First-principles data

At the r2SCAN on r2SCAN+rVV10 geometries level, a Wulff-shaped particle of tetragonal (P42/nmc) Hf0.5Zr0.5O2 (with water at a chemical potential of -1.5 eV from a free molecule's energy at 0 K, from bulk and surface energies alone) (remark: the same calculation in r2SCAN+rVV10 missed its lab check; rough under about 2 nm) shows an equivalent sphere diameter below which it is more stable than the monoclinic (P21/c) phase (at that phase's density) of 0.91 nm.